DFT results

Q: What does r2SCAN on r2SCAN+rVV10 geometries give for an N atom (in Cl3H3N2W; bonded to 2 H and N; accepting an H bond from N, donating an H bond to Cl) of the adsorbed product of the step N-WCl4* + N2H4 → N-WCl3(NHNH2)* + HCl (earlier: WCl5 binds at N-H and loses Cl as HCl) on β-Si3N4(0001) (6.0 NH2/nm², 6.0 NH/nm²) (θ = 0.67 nm⁻²) (remark: the product may have lower forms)?
A: The ground-state Bader charge of N is -0.80 e, the q_Bader(N) with the core hole (hole charge included) is -0.94 e and the gain in QTAIM electron population of the adsorbate due to the core hole (exaggerates the charge transfer) is 0.20.